DFT results

At the r2SCAN level, HgAgPd4Y(112) in I-4m2, tetragonal shows a WF of 4.37 eV.